Ba$_3$In$_2$Ge$_4$ in C2/m / r²SCAN-L (remark: doubtful: it includes the strain energy of another functional's geometry) / enthalpy of formation: -0.57 eV atom⁻¹
AgCuGa$_2$TeSe$_3$ in P1 / SevenNet-0 (machine-learned potential) / enthalpy of formation: -0.42 eV atom⁻¹
monazite lanthanum chromate(V) / DFT-PBEsol / enthalpy of formation: -2.66 eV atom⁻¹
HfPtGe in Pnma / DFT-HSE06 / enthalpy of formation: -1.07 eV atom⁻¹
vacancy-ordered double perovskite cesium hexabromotellurate in Fm$\bar{3}$m / SevenNet-0 (machine-learned potential) / enthalpy of formation: -1.24 eV atom⁻¹
Ba$_2$MgZn$_3$Si$_4$ in P$\bar{4}$m2 / r²SCAN+SOC / enthalpy of formation: -0.31 eV atom⁻¹
Sr$_4$Bi$_2$S in I4/mmm / PET-OMat-S (machine-learned potential) / enthalpy of formation: -1.18 eV atom⁻¹
ZrTiTe3 in P21/m / r²SCAN+D3(BJ)-ATM / enthalpy of formation: -0.97 eV atom⁻¹
RuSbAs in P2$_1$/c / OFR2 (remark: doubtful: it includes the strain energy of another functional's geometry) / enthalpy of formation: -0.33 eV atom⁻¹
Y$_3$Sc$_3$AsS$_5$ in Cm / PET-MAD-S 1.6 (machine-learned potential) / enthalpy of formation: -2.13 eV atom⁻¹
NbMnRuIr in F$\bar{4}$3m / SevenNet-l3i5 (machine-learned potential) / enthalpy of formation: -0.31 eV atom⁻¹
ZrMo$_2$SiC$_4$ in P3m1 / AM05 (remark: doubtful: it includes the strain energy of another functional's geometry) / enthalpy of formation: 0.13 eV atom⁻¹
SrSO$_2$ in Aea2 / MS1 / enthalpy of formation: -1.98 eV atom⁻¹
KNaLiAu₃P₂ in R3m, #160 / SevenNet-0+D3(BJ) (machine-learned potential) / enthalpy of formation: -0.41 eV atom⁻¹
SbVS$_4$ in P2/m / r²SCAN+D3(BJ) / enthalpy of formation: -0.64 eV atom⁻¹
VSn$_3$Se$_8$ in P$\bar{3}$m1 / r²SCAN+D3(BJ) / enthalpy of formation: -0.48 eV atom⁻¹